Ti5Ru4Ga (space group P4/mmm), (110) surface, 6.5 Å film / DFT (r2SCAN) / mean density of states in a window of roughly ±0.2 eV centred on EF 0.834 states/eV per atom
Al3Cu2HfNiSc2 (space group Amm2, orthorhombic), (010) face, 6.0-Å-thick slab / DFT (r2SCAN) / mean density of states in a window of roughly ±0.2 eV centred on EF 0.923 states/eV per atom
Ga2Ni2Sr, (101)-oriented film, about 12 Å thick, orientation given in the ordered crystal's axes, with aluminum in place of the outermost gallium / DFT (PBEsol) / mean density of states in a window of roughly ±0.2 eV centred on EF 0.556 states/eV per atom
Pt2AuZn6 (space group C2/m) / DFT (PBEsol) / mean density of states in a window of roughly ±0.2 eV centred on EF 0.252 states/eV per atom
AlV3 (space group P4/mmm, tetragonal), (110) face, 8.6-Å-thick slab / DFT (PBEsol) / mean density of states in a window of roughly ±0.2 eV centred on EF 1.058 states/eV per atom
CoIr (space group P-3m1, trigonal), (10-11) face, 4.4-Å-thick slab / DFT (r2SCAN) / mean density of states in a window of roughly ±0.2 eV centred on EF 1.072 states/eV per atom / spin polarization P close to the Fermi level -15.73 % / maximum local spin moment 2.162 μ_B
AuMgPdY (space group F-43m, cubic), (110) face, 7.2-Å-thick slab / DFT (PBEsol) / mean density of states in a window of roughly ±0.2 eV centred on EF 0.619 states/eV per atom
MoTa4V (space group P4/mmm, tetragonal) / r2SCAN+SOC / mean density of states in a window of roughly ±0.2 eV centred on EF 1.159 states/eV per atom
Au4BiPd5 (space group P4/mmm, tetragonal) / r2SCAN+SOC / mean density of states in a window of roughly ±0.2 eV centred on EF 0.419 states/eV per atom
D0a NbNi3 / hybrid DFT (HSE06) / mean density of states in a window of roughly ±0.2 eV centred on EF 0.416 states/eV per atom
Ir4Zn5 (space group I4/mmm, tetragonal), (110) face, 5.6-Å-thick slab / HSEsol / mean density of states in a window of roughly ±0.2 eV centred on EF 0.536 states/eV per atom
CuInNi2 (space group I-4m2, tetragonal), (100) face, 3.7-Å-thick slab / hybrid DFT (HSE06) / mean density of states in a window of roughly ±0.2 eV centred on EF 0.397 states/eV per atom
NbSnTi2 (space group Ama2, orthorhombic) / N12 / mean density of states in a window of roughly ±0.2 eV centred on EF 1.626 states/eV per atom
Ga8Sn (space group I4/mmm), (100) surface, 8.7 Å film / DFT-LDA / mean density of states in a window of roughly ±0.2 eV centred on EF 0.445 states/eV per atom
Au3In3PdSn3 (space group P3m1, trigonal) / hybrid DFT (HSE06) / mean density of states in a window of roughly ±0.2 eV centred on EF 0.299 states/eV per atom
BaLaP2Pd2 (space group P-3m1, trigonal), (11-20) face, 8.4-Å-thick slab / DFT (PBEsol) (remark: doubtful) / mean density of states in a window of roughly ±0.2 eV centred on EF 0.671 states/eV per atom
CaMg3Sr2 (space group P4/mmm, tetragonal), (110) face, 11.5-Å-thick slab / TASK / mean density of states in a window of roughly ±0.2 eV centred on EF 0.726 states/eV per atom
Au2CuTa (space group P4/mmm, tetragonal), (110) face, 6.2-Å-thick slab / BLYP / mean density of states in a window of roughly ±0.2 eV centred on EF 0.578 states/eV per atom
Ba2Sr7 (space group P-3m1, trigonal) / HISS / mean density of states in a window of roughly ±0.2 eV centred on EF 1.349 states/eV per atom
CoCu2Ni3 (space group P-3m1, trigonal), (0001) face, 12.2-Å-thick slab / DFT (PBEsol) / mean density of states in a window of roughly ±0.2 eV centred on EF 1.233 states/eV per atom / spin polarization P close to the Fermi level -72.92 % / maximum local spin moment 1.780 μ_B
Pd2SSeTe2 (space group P21, monoclinic), (100) face, 18.3-Å-thick slab / DFT (PBEsol) / mean density of states in a window of roughly ±0.2 eV centred on EF 0.334 states/eV per atom
CGeSi (space group Cm, monoclinic), (010) face, 6.6-Å-thick slab / optB88-vdW / mean density of states in a window of roughly ±0.2 eV centred on EF 0.332 states/eV per atom
Ga3In (space group I4/mmm, tetragonal) / v2-sregTM / mean density of states in a window of roughly ±0.2 eV centred on EF 0.377 states/eV per atom / mean Fermi velocity ⟨vF⟩ 14.90 10⁵ m/s
Hf5MgN6 (space group C2/m, monoclinic), (010) face, 9.5-Å-thick slab / BEEF-vdW / mean density of states in a window of roughly ±0.2 eV centred on EF 0.406 states/eV per atom